Computed values

FeCoIn (P3m1) / PBEsol / D_calc 9.397 g/cm³ / mean nearest-neighbour (NN) spacing 2.545 angstrom / unit cell dimension a 4.208 angstrom / lattice constant c 5.291 angstrom / mean first-shell distance ⟨R⟩ for the In site 2.722 angstrom
Hg4ZnMgS6 (Cm) / HSE06 / D_calc 6.171 g/cm³ / mean nearest-neighbour (NN) spacing 2.446 angstrom / unit cell dimension a 7.095 angstrom / unit cell dimension b 12.28 angstrom / lattice constant c 7.097 angstrom / cell angle beta (conventional cell) 109.4 °
GaIn4Sb5 (I-4) / r2SCAN / D_calc 5.583 g/cm³ / mean nearest-neighbour (NN) spacing 2.750 angstrom / unit cell dimension a 10.23 angstrom / lattice constant c 6.472 angstrom / average nearest-neighbor distance at the 4-coordinate Sb site 2.803 angstrom
Co5NiO8 (F-43m) / r2SCAN / D_calc 5.737 g/cm³ / mean nearest-neighbour (NN) spacing 1.911 angstrom / unit cell dimension a 8.229 angstrom / average nearest-neighbor distance at the 4-coordinate O site 1.973 angstrom
AlIn3As2Sb2 (Amm2) / r2SCAN / D_calc 5.260 g/cm³ / mean nearest-neighbour (NN) spacing 2.612 angstrom / unit cell dimension a 8.820 angstrom / unit cell dimension b 8.815 angstrom / lattice constant c 12.42 angstrom / average nearest-neighbor distance at the 4-coordinate As site 2.639 angstrom
C10H6Te2 (P-1) / HSE06+D3 / D_calc 2.672 g/cm³ / mean nearest-neighbour (NN) spacing 1.260 angstrom / unit cell dimension a 5.791 angstrom / unit cell dimension b 8.154 angstrom / lattice constant c 10.41 angstrom / average nearest-neighbor distance at the 2-coordinate Te site 2.073 angstrom
V3Si5C8 (P3m1) / PBEsol / D_calc 3.767 g/cm³ / mean nearest-neighbour (NN) spacing 1.895 angstrom / unit cell dimension a 3.090 angstrom / lattice constant c 20.76 angstrom / average nearest-neighbor distance at the 4-coordinate V site 1.949 angstrom
ScTlRb2Cl6 (P4/mmm) / r2SCAN / D_calc 3.163 g/cm³ / mean nearest-neighbour (NN) spacing 2.796 angstrom / unit cell dimension a 5.489 angstrom / lattice constant c 11.03 angstrom / average nearest-neighbor distance at the 12-coordinate Rb site 3.934 angstrom
PbBa2S3 (P-3m1) / r2SCAN / D_calc 5.180 g/cm³ / mean nearest-neighbour (NN) spacing 3.118 angstrom / unit cell dimension a 4.448 angstrom / lattice constant c 10.81 angstrom / average nearest-neighbor distance at the 6-coordinate Pb site 3.066 angstrom
Nb2WTaSi4As4 (I4mm) / r2SCAN / D_calc 8.363 g/cm³ / mean nearest-neighbour (NN) spacing 2.597 angstrom / unit cell dimension a 4.943 angstrom / lattice constant c 15.64 angstrom / average nearest-neighbor distance at the 9-coordinate As site 2.855 angstrom
SnZr2S4Te2 (Cm) / r2SCAN+rVV10 / D_calc 4.629 g/cm³ / mean nearest-neighbour (NN) spacing 2.627 angstrom / unit cell dimension a 15.34 angstrom / unit cell dimension b 3.710 angstrom / lattice constant c 9.072 angstrom / cell angle beta (conventional cell) 107.9 °
Co3Al2Se6 (R3) / HSE06 / D_calc 4.392 g/cm³ / mean nearest-neighbour (NN) spacing 2.400 angstrom / unit cell dimension a 6.906 angstrom / lattice constant c 19.35 angstrom / average nearest-neighbor distance at the 4-coordinate Co site 2.457 angstrom
VRuLaSi2 (I-4m2) / r2SCAN / D_calc 6.379 g/cm³ / mean nearest-neighbour (NN) spacing 2.600 angstrom / unit cell dimension a 4.118 angstrom / lattice constant c 10.65 angstrom / average nearest-neighbor distance at the 4-coordinate V site 2.448 angstrom
CoRh2ScB (P4/mmm) / PBEsol / D_calc 8.342 g/cm³ / mean nearest-neighbour (NN) spacing 2.147 angstrom / unit cell dimension a 4.061 angstrom / lattice constant c 3.869 angstrom / average nearest-neighbor distance at the 2-coordinate Co site 1.935 angstrom
Sn2GeCuSe4 (Pm) / r2SCAN+rVV10 / D_calc 5.832 g/cm³ / mean nearest-neighbour (NN) spacing 2.533 angstrom / unit cell dimension a 4.625 angstrom / unit cell dimension b 3.960 angstrom / lattice constant c 10.85 angstrom / cell angle beta (conventional cell) 98.97 °
Si5GeSb8 (Cc) / PBEsol / D_calc 4.962 g/cm³ / mean nearest-neighbour (NN) spacing 2.614 angstrom / unit cell dimension a 10.84 angstrom / unit cell dimension b 18.95 angstrom / lattice constant c 7.738 angstrom / cell angle beta (conventional cell) 90.22 °
CuGe (P2_13) / PBEsol / D_calc 7.774 g/cm³ / mean nearest-neighbour (NN) spacing 2.588 angstrom / unit cell dimension a 4.882 angstrom / average nearest-neighbor distance at the 13-coordinate Cu site 2.799 angstrom
CS2 (P-3m1) / r2SCAN+rVV10 / D_calc 2.962 g/cm³ / mean nearest-neighbour (NN) spacing 2.090 angstrom / unit cell dimension a 2.907 angstrom / lattice constant c 5.833 angstrom / smallest separation between any carbon atom and another atom 2.090 angstrom; vs expt.: CS2 (Cmce): density 1.554 g/cm³
Ni3Pt5 (P4/mmm), spins alternating (110) planes / PBEsol / D_calc 17.96 g/cm³ / mean nearest-neighbour (NN) spacing 2.585 angstrom
PtPdCo6Zr8 (P2/m) / r2SCAN / D_calc 8.377 g/cm³ / mean nearest-neighbour (NN) spacing 2.753 angstrom / unit cell dimension a 7.952 angstrom / unit cell dimension b 4.597 angstrom / lattice constant c 7.968 angstrom / cell angle beta (conventional cell) 109.5 °
Nb4Cr (I4/m) / r2SCAN / D_calc 8.432 g/cm³ / mean nearest-neighbour (NN) spacing 2.711 angstrom / unit cell dimension a 7.240 angstrom / lattice constant c 3.183 angstrom / average nearest-neighbor distance at the 8-coordinate Cr site 2.711 angstrom
ScMnIr (Imma) / PBEsol / D_calc 10.62 g/cm³ / mean nearest-neighbour (NN) spacing 2.591 angstrom / unit cell dimension a 4.749 angstrom / unit cell dimension b 5.340 angstrom / lattice constant c 7.202 angstrom / average nearest-neighbor distance at the 16-coordinate Sc site 3.002 angstrom
Ba2NaRbP2 (P-4m2) / HSE06 / D_calc 3.436 g/cm³ / mean nearest-neighbour (NN) spacing 3.251 angstrom / unit cell dimension a 5.344 angstrom / lattice constant c 7.533 angstrom / average nearest-neighbor distance at the 4-coordinate Na site 3.212 angstrom
Al4In2N3As3 (Cm) / r2SCAN / D_calc 4.791 g/cm³ / mean nearest-neighbour (NN) spacing 2.117 angstrom / unit cell dimension a 13.76 angstrom / unit cell dimension b 3.627 angstrom / lattice constant c 8.714 angstrom / cell angle beta (conventional cell) 105.6 °
NiPtFe2Si4 (Amm2) / r2SCAN / D_calc 8.125 g/cm³ / mean nearest-neighbour (NN) spacing 2.366 angstrom / unit cell dimension a 3.213 angstrom / unit cell dimension b 6.218 angstrom / lattice constant c 9.777 angstrom / average nearest-neighbor distance at the 11-coordinate Fe site 2.594 angstrom
SC16 GaAs (Pa-3), +0.8% biaxial strain in the (001) plane / r2SCAN / D_calc 5.631 g/cm³ / mean nearest-neighbour (NN) spacing 2.417 angstrom / minimum first-shell coordination distance d_min of Ga 2.417 angstrom / longest center-to-vertex distance in the Ga coordination polyhedron 2.528 angstrom / strain along the (001) plane normal -0.440 %; vs expt.: unstrained GaAs (zincblende, F-43m): density 5.3 g/cm³ (300 K)
PbScBa6O2 (P4/mmm), P4/mmm order with 33% unlike pairs / r2SCAN / D_calc 5.326 g/cm³ / mean nearest-neighbour (NN) spacing 2.987 angstrom
TaK2SBr5 (I4mm) / HSE06 / D_calc 3.920 g/cm³ / mean nearest-neighbour (NN) spacing 2.747 angstrom / unit cell dimension a 7.354 angstrom / lattice constant c 10.82 angstrom / average nearest-neighbor distance at the 12-coordinate K site 3.730 angstrom
In3Sc3Sb2S4 (P-1) / r2SCAN / D_calc 4.804 g/cm³ / mean nearest-neighbour (NN) spacing 2.640 angstrom / unit cell dimension a 6.702 angstrom / unit cell dimension b 6.921 angstrom / lattice constant c 7.315 angstrom / average nearest-neighbor distance at the 6-coordinate S site 2.900 angstrom
ZrSn2Se5Te (P3m1) / r2SCAN+rVV10 / D_calc 5.775 g/cm³ / mean nearest-neighbour (NN) spacing 2.739 angstrom / unit cell dimension a 3.853 angstrom / lattice constant c 19.03 angstrom / average nearest-neighbor distance at the 6-coordinate Sn site 2.770 angstrom
Au, +1.2% uniaxial strain along [110] / r2SCAN / D_calc 18.64 g/cm³ / longest center-to-vertex distance in the Au coordination polyhedron 2.953 angstrom; vs expt.: unstrained Au (Fm-3m): density 19.3 g/cm³ (pure)
Ni2RuAlC (P4/mmm) / r2SCAN / D_calc 7.633 g/cm³ / mean nearest-neighbour (NN) spacing 2.057 angstrom / unit cell dimension a 3.764 angstrom / lattice constant c 3.954 angstrom / average nearest-neighbor distance at the 2-coordinate Ru site 1.977 angstrom